First-principles data

| Crystal | System | Functional | Remark | Energy change of reaction from isolated reactants to adsorbed products [eV] |
|---|---|---|---|---|
| bare Mo(110) slab | reaction [C4H9S]* + TaCl5 → Cl* + [C4H9S]TaCl4 at a full inhibitor layer of butanethiol (bound by BuSH → C4H9S* + ½ H2; 5.9 per nm²), simulation cell cross-section 1.54 nm² | optB88-vdW//r²SCAN+rVV10 | not checked against measurements | 1.25 |
| methylated amorphous SiO2 (a model of SiOCH), with 2.8 Si-CH3 and 1.4 OH per nm² | reaction hexyne → C6H10(CH3)* (in which the surface's Si-C bond parts, with what it took from the surface in brackets; hexyne = 3-hexyne), 1.45 nm² cell | r²SCAN+rVV10 | not checked against measurements; one patch of a glass that a learned potential made; the slab may have a lower form | -0.53 |